3.5 Cl/nm² at the interface of two hcp Ru(0001) crystals, stack order bottom → top, close-packed rows ∥ by r2SCAN (remark: an idealized interface; a lower structure may exist) -> Q_Bader/A of the Cl -1.8 e/nm²
Ir2Si-terminated MnP-type IrSi(101) / 7.3 Cl atoms per nm² / Ir2Si-terminated MnP-type IrSi(101) junction, bottom-up stacking order, aligned close-packed rows, the two electrodes twinned with respect to each other by r2SCAN (remark: an idealized interface) -> Q_Bader/A of the Cl -3.4 e/nm²
the D022 Al3Ti(112) / 7.3 Cl atoms per nm² / D022 Al3Ti(112) junction, listed from the bottom up, close-packed rows parallel, the two leads aligned by r2SCAN (remark: an idealized interface) -> Q_Bader/A of the Cl -5.6 e/nm²
D513 Ni2Al3(11-20) / 7.4 Cl atoms per nm² / D513 Ni2Al3(11-20) junction, stack order bottom → top, close-packed rows ∥ by r2SCAN (remark: an idealized interface; a lower structure may exist) -> Q_Bader/A of the Cl -7.0 e/nm²